thermal ALD of NiAl on Al-terminated NiAl(100) from Ni(tmeda)Cl2, then Al(CH3)3, then H2, doses: 10 Pa for 2 s then 100 Pa for 10 s then 100 Pa for 10 s, with 5 s purges, tmeda: tetramethylethylenediamine; a mean-field microkinetic model on optB88-vdW//rev-vdW-DF2 (worse than guessing on published processes) (remark: this model missed its lab check; growth from the precursor alone may be false; the precursor already loosens a ligand as it lands; the model has no sink for the precursor's carbon, so any that stays limits growth; saturation is unsure, as dense layers rebuild the surface; growth, off the film's composition, with solid C favoured; the co-reactant alone keeps depositing its own metal; the precursor alone deposits more if its residues can form a compound); net Al growth per cycle (400 °C): 2.1 atoms/nm²; net Ni growth per cycle (400 °C): 0.53 atoms/nm²
thermal ALD of RuAl on Al/Ru-terminated RuAl(110) from Ru3(CO)12, then Al(C2H5)3, doses: 10 Pa for 2 s then 100 Pa for 10 s, with 5 s purges; a mean-field microkinetic model on r2SCAN+rVV10//rev-vdW-DF2 (worse than guessing on published processes) (remark: this model missed its lab check; growth from the precursor alone may be false; the model has no sink for the precursor's carbon, so any that stays limits growth; the slab's lower magnetic state isn't used; no growth of RuAl, with solid C favoured; that may be false, as this functional puts deposition too far uphill); net Al growth per cycle (100 °C): 0.00 atoms/nm²; net Ru growth per cycle (100 °C): 0.00 atoms/nm²
thermal ALD of Ni2Al3 on Al-terminated Ni2Al3(10-11) from Ni(CH2CHCH2)Cp, then AlH3(N(CH3)3), doses: 10 Pa for 2 s then 100 Pa for 10 s, with 5 s purges; a mean-field microkinetic model on optB88-vdW//rev-vdW-DF2 (worse than guessing on published processes) (remark: this model missed its lab check; growth from the precursor alone may be false; the model has no sink for the precursor's carbon, so any that stays limits growth; some by-products' volatility is assumed; the cycles deposit an excess of the co-reactant's metal, off the film's composition, with solid Al4C3 favoured; the co-reactant alone keeps depositing its own metal); net Al growth per cycle (400 °C): 1.1e+07 atoms/nm²; net Ni growth per cycle (400 °C): 0.22 atoms/nm²
thermal ALD of CoAl on Al/Co-terminated CoAl(110) from Co(tmeda)Cl2, then Al(CH3)3, then H2, doses: 10 Pa for 2 s then 100 Pa for 10 s then 100 Pa for 10 s, with 5 s purges, tmeda: tetramethylethylenediamine; a mean-field microkinetic model on r2SCAN+rVV10//rev-vdW-DF2 (worse than guessing on published processes) (remark: this model missed its lab check; the model has no sink for the precursor's carbon, so any that stays limits growth; the slab's lower magnetic state isn't used; growth, off the film's composition; the amount may depend on the film's assumed reach; the co-reactant alone keeps depositing its own metal); net Al growth per cycle (400 °C): 4.2 atoms/nm²; net Co growth per cycle (400 °C): 1.8 atoms/nm²
thermal ALD of CuAl2 on Al/Cu-terminated θ-CuAl2(101) from Cu(hfac)2, then Al(C2H5)3, doses: 10 Pa for 2 s then 100 Pa for 10 s, with 5 s purges, hfac: hexafluoroacetylacetonate; a mean-field microkinetic model on RPBE//rev-vdW-DF2 (worse than guessing on published processes) (remark: this model missed its lab check; the precursor already loosens a ligand as it lands; the model has no sink for the precursor's carbon, so any that stays limits growth; saturation is unsure, as dense layers rebuild the surface; no growth of CuAl2, with solid C favoured; that may be false, as this functional puts deposition too far uphill; the co-reactant alone keeps depositing its own metal); net Al growth per cycle (300 °C): 0.00 atoms/nm²; net Cu growth per cycle (300 °C): 0.00 atoms/nm²; net Al growth per cycle (400 °C): 0.00 atoms/nm²; net Cu growth per cycle (400 °C): 0.00 atoms/nm²
thermal ALD of CuAl on Al/Cu-terminated η2-CuAl(001) (axes b < c < a) from [Cu(iPr-amd)]2, then AlH(CH3)2, doses: 10 Pa for 2 s then 100 Pa for 10 s, with 5 s purges, iPr-amd: N,N'-diisopropylacetamidinate; a mean-field microkinetic model on rev-vdW-DF2 (worse than guessing on published processes) (remark: this model missed its lab check; growth from the precursor alone may be false; the precursor already loosens a ligand as it lands; the model has no sink for the precursor's carbon, so any that stays limits growth; the cycles deposit an excess of the co-reactant's metal, off the film's composition, with solid AlN favoured; the amount may depend on the film's assumed reach; the co-reactant alone keeps depositing its own metal); net Al growth per cycle (400 °C): 4.4e+06 atoms/nm²; net Cu growth per cycle (400 °C): 7.6 atoms/nm²
thermal ALD of ZrAl3 on Al-terminated D023-ZrAl3(110) from Zr(N(CH3)2)4, then AlH3(N(CH3)3), doses: 10 Pa for 2 s then 100 Pa for 10 s, with 5 s purges; a mean-field microkinetic model on rev-vdW-DF2 (worse than guessing on published processes) (remark: this model missed its lab check; growth from the precursor alone may be false; the model has no sink for the precursor's carbon, so any that stays limits growth; some by-products' volatility is assumed; saturation is unsure, as dense layers rebuild the surface; the cycles deposit an excess of the co-reactant's metal, with solid AlN favoured; the co-reactant alone keeps depositing its own metal); net Al growth per cycle (100 °C): 11000 atoms/nm²; net Zr growth per cycle (100 °C): 0.044 atoms/nm²
thermal ALD of RhAl on Al/Rh-terminated RhAl(110) from RhH(PF3)4, then AlH(CH3)2, doses: 10 Pa for 2 s then 100 Pa for 10 s, with 5 s purges; a mean-field microkinetic model on r2SCAN+rVV10//rev-vdW-DF2 (worse than guessing on published processes) (remark: this model missed its lab check; growth from the precursor alone may be false; saturation is unsure, as dense layers rebuild the surface; unlimited, CVD-like growth from an endless supply of gas, off the film's composition, with solid C favoured; the co-reactant alone keeps depositing its own metal); net Al growth per cycle (400 °C): 320 atoms/nm²
thermal ALD of Al3Ti on Al-terminated Al3Ti(110) from Ti(CH3CH(CH3)O)4, then Al(CH3CH(CH2)CH3)3, doses: 10 Pa for 2 s then 100 Pa for 10 s, with 5 s purges; a mean-field microkinetic model on optB88-vdW//rev-vdW-DF2 (worse than guessing on published processes) (remark: this model missed its lab check; the model has no sink for the precursor's carbon, so any that stays limits growth; saturation is unsure, as dense layers rebuild the surface; the cycles deposit an excess of the co-reactant's metal, with solid Al2O3 favoured; the co-reactant alone keeps depositing its own metal; not yet steady); net Al growth per cycle (400 °C): 120 atoms/nm²; net Ti growth per cycle (400 °C): 0.00 atoms/nm²
Al₃Ta deposited by thermal ALD on Al-terminated Al₃Ta(110) with sequential exposures to CpTa(CO)4 and then Al(C₂H₅)₃, doses: 10 Pa for 2 s then 100 Pa for 10 s, with 5 s purges; a mean-field microkinetic model on r2SCAN+rVV10//rev-vdW-DF2 (worse than guessing on published processes) (remark: this model missed its lab check; the model has no sink for the precursor's carbon, so any that stays limits growth; the cycles deposit an excess of the co-reactant's metal, with solid C favoured; the co-reactant alone keeps depositing its own metal); net Al growth per cycle (400 °C): 1.9 atoms/nm²